DFT results

Q: What does GGA-PBEsol give for the (110) surface of ScTaRuFe (P4mm) (6.6 Å film)?
A: The average nearest-neighbour interatomic distance is 2.578 Å, the slab thickness d between the centres of the outermost atoms is 4.800 Å and the minimum atomic pair distance r_min is 2.469 Å.

Task: estimate the r²SCAN result for a BaSnS2(010) slab (P21/c, #14) (12.5 Å film).
Answer: average nearest-neighbour interatomic distance 2.693 Å, slab thickness d between the centres of the outermost atoms 9.224 Å and minimum atomic pair distance r_min 2.515 Å

Task: estimate the GGA-PBE result for a (100) slab of ordered AlP0.6As0.4 (about 8 Å thick ({110} on the underlying cubic axes), with Sb for the outermost As).
Answer: average nearest-neighbour interatomic distance 2.383 Å, geometric thickness (center to center of the outermost atoms) 7.399 Å and minimum distance d_min from a substitution site to any atom in the rest of the slab 2.641 Å

Q: What does GGA-PBE give for a Co2CSe(100) slab (Pmn21, #31) (5.6 Å film)?
A: The average nearest-neighbour interatomic distance is 1.887 Å, the slab thickness d between the centres of the outermost atoms is 5.540 Å and the minimum atomic pair distance r_min is 1.483 Å.

Q: What does GGA-PBE give for a Si2CGe(11-20) slab (P3m1, #156) (7.0 Å film)?
A: The average nearest-neighbour interatomic distance is 2.059 Å, the slab thickness d between the centres of the outermost atoms is 7.068 Å and the minimum atomic pair distance r_min is 1.784 Å.

Q: What does GGA-PBE give for the (100) surface of NaYZnN2 (I4mm) (3.5 Å film)?
A: The average nearest-neighbour interatomic distance is 1.959 Å, the slab thickness d between the centres of the outermost atoms is 3.102 Å and the minimum atomic pair distance r_min is 1.800 Å.

Task: estimate the LDA result for an ordered Ga0.25Al0.75As(11-20) slab (R3m, #160) (8.0 Å film).
Answer: average nearest-neighbour interatomic distance 2.417 Å, slab thickness d between the centres of the outermost atoms 6.485 Å and minimum atomic pair distance r_min 2.402 Å

Q: What does GGA-PBEsol give for an ordered Hf0.5Ti0.5Si2(001) slab (C2/m, #12) (12.8 Å film)?
A: The average nearest-neighbour interatomic distance is 2.493 Å, the slab thickness d between the centres of the outermost atoms is 11.78 Å and the minimum atomic pair distance r_min is 2.351 Å.

Task: estimate the PBE+D3(BJ) result for a nanosheet of ZnTiO2Cl2 (Pmm2, #25) (1 layer).
Answer: average nearest-neighbour interatomic distance 2.095 Å, geometric thickness (center to center of the outermost atoms) 5.413 Å, a-axis lattice constant 3.341 Å and unit-cell edge length b 3.714 Å

Task: estimate the GGA-PBEsol result for a NaMoSO(11-20) slab (R3m, #160) (7.6 Å film).
Answer: average nearest-neighbour interatomic distance 2.133 Å, slab thickness d between the centres of the outermost atoms 7.750 Å and minimum atomic pair distance r_min 1.923 Å

Q: What does GGA-PBE give for the (110) surface of rock-salt ZnO (Fm-3m) (9.2 Å film)?
A: The average nearest-neighbour interatomic distance is 2.067 Å, the slab thickness d between the centres of the outermost atoms is 7.556 Å and the minimum atomic pair distance r_min is 2.041 Å.

Q: What does GGA-PBE give for the (11-20) surface of TaPbSe2 (P-6m2) (3.5 Å film)?
A: The average nearest-neighbour interatomic distance is 2.678 Å, the slab thickness d between the centres of the outermost atoms is 2.207 Å and the minimum atomic pair distance r_min is 2.561 Å.

Task: estimate the GGA-PBEsol result for the (10-10) surface of alpha-Ta2C (P-3m1) (10.7 Å film).
Answer: average nearest-neighbour interatomic distance 2.146 Å, slab thickness d between the centres of the outermost atoms 9.386 Å and minimum atomic pair distance r_min 2.091 Å

Task: estimate the GGA-PBEsol result for an ordered PbS0.5Se0.5(11-20) slab (R-3m, #166) (6.4 Å film).
Answer: average nearest-neighbour interatomic distance 2.893 Å, slab thickness d between the centres of the outermost atoms 4.201 Å and minimum atomic pair distance r_min 2.857 Å

Q: What does rev-vdW-DF2 give for a nanosheet of SnBiSbS4 (R3m, #160) (1 layer)?
A: The average nearest-neighbour interatomic distance is 2.784 Å, the geometric thickness (center to center of the outermost atoms) is 10.02 Å and the a-axis lattice constant is 3.996 Å.

Q: What does GGA-PBE give for a cubic BP(110) slab (6.4 Å film)?
A: The average nearest-neighbour interatomic distance is 1.916 Å, the slab thickness d between the centres of the outermost atoms is 5.096 Å and the minimum atomic pair distance r_min is 1.893 Å.

Q: What does GGA-PBE give for the (11-20) surface of rhombohedral Al4C3 (R-3m) (8.4 Å film)?
A: The average nearest-neighbour interatomic distance is 1.967 Å, the slab thickness d between the centres of the outermost atoms is 6.904 Å and the minimum atomic pair distance r_min is 1.927 Å.

Q: What does GGA-PBEsol give for an ordered Cd0.5Hg0.5S(100) slab (Pmn21, #31) (6.2 Å film)?
A: The average nearest-neighbour interatomic distance is 2.467 Å, the slab thickness d between the centres of the outermost atoms is 4.441 Å and the minimum atomic pair distance r_min is 2.434 Å.

Task: estimate the GGA-PBEsol result for a C14 Mg2Y(10-10) slab (P63/mmc, #194) (10.4 Å film).
Answer: average nearest-neighbour interatomic distance 3.091 Å, slab thickness d between the centres of the outermost atoms 8.965 Å and minimum atomic pair distance r_min 2.891 Å

Task: estimate the GGA-PBEsol result for a SnCSi(11-20) slab (P3m1, #156) (7.3 Å film).
Answer: average nearest-neighbour interatomic distance 2.066 Å, slab thickness d between the centres of the outermost atoms 6.429 Å and minimum atomic pair distance r_min 1.795 Å

Task: estimate the GGA-PBEsol result for the (010) surface of Ag2Cu3Al5 (C2/m) (6.2 Å film).
Answer: average nearest-neighbour interatomic distance 2.528 Å, slab thickness d between the centres of the outermost atoms 4.329 Å and minimum atomic pair distance r_min 2.457 Å

Q: What does GGA-PBEsol give for a Pt2Mo-type MoNi2(001) slab (11.4 Å film)?
A: The average nearest-neighbour interatomic distance is 2.510 Å, the slab thickness d between the centres of the outermost atoms is 10.01 Å and the minimum atomic pair distance r_min is 2.488 Å.

Q: What does GGA-PBEsol give for a LiPd(11-20) slab (P-6m2, #187) (8.2 Å film)?
A: The average nearest-neighbour interatomic distance is 2.580 Å, the slab thickness d between the centres of the outermost atoms is 7.545 Å and the minimum atomic pair distance r_min is 2.497 Å.

Task: estimate the GGA-PBE result for a LaB5C(110) slab (P4mm, #99) (8.8 Å film).
Answer: average nearest-neighbour interatomic distance 1.816 Å, slab thickness d between the centres of the outermost atoms 7.663 Å and minimum atomic pair distance r_min 1.568 Å

Q: What does r²SCAN+D3(BJ) give for a nanosheet of Hf2TiS6 (C2/m, #12) (2 layers)?
A: The average nearest-neighbour interatomic distance is 2.474 Å, the geometric thickness (center to center of the outermost atoms) is 8.780 Å and the average interlayer spacing is 5.847 Å.

Q: What does GGA-PBEsol give for the (101) surface of SrCo2As2 (I4/mmm) (3.7 Å film)?
A: The average nearest-neighbour interatomic distance is 2.415 Å, the slab thickness d between the centres of the outermost atoms is 2.828 Å and the minimum atomic pair distance r_min is 2.252 Å.

Q: What does GGA-PBEsol give for the (10-10) surface of MnPdGe (P-62m) (4.1 Å film)?
A: The average nearest-neighbour interatomic distance is 2.547 Å, the slab thickness d between the centres of the outermost atoms is 2.352 Å and the minimum atomic pair distance r_min is 2.479 Å.

Q: What does GGA-PBEsol give for a W2CoNi(110) slab (Pmmm, #47) (6.4 Å film)?
A: The average nearest-neighbour interatomic distance is 2.551 Å, the slab thickness d between the centres of the outermost atoms is 4.235 Å and the minimum atomic pair distance r_min is 2.535 Å.

Task: estimate the GGA-PBEsol result for a (100) slab of TaWMo (about 8 Å thick (on the ordered crystal's own axes), with Re for the outermost Mo).
Answer: average nearest-neighbour interatomic distance 2.600 Å, geometric thickness (center to center of the outermost atoms) 6.359 Å and minimum distance d_min from a substitution site to any atom in the rest of the slab 2.523 Å

Q: What does GGA-PBE give for an Y2ScNbO7(010) slab (Cm, #8) (4.8 Å film)?
A: The average nearest-neighbour interatomic distance is 1.949 Å, the slab thickness d between the centres of the outermost atoms is 3.380 Å and the minimum atomic pair distance r_min is 1.814 Å.

Q: What does GGA-PBE give for the (11-20) surface of Ga2AlB2P5 (R3m) (5.4 Å film)?
A: The average nearest-neighbour interatomic distance is 2.140 Å and the slab thickness d between the centres of the outermost atoms is 4.467 Å.

Task: estimate the GGA-PBE result for the (11-20) surface of Al2PAs (R-3m) (16.4 Å film).
Answer: average nearest-neighbour interatomic distance 2.507 Å, slab thickness d between the centres of the outermost atoms 14.79 Å and minimum atomic pair distance r_min 2.428 Å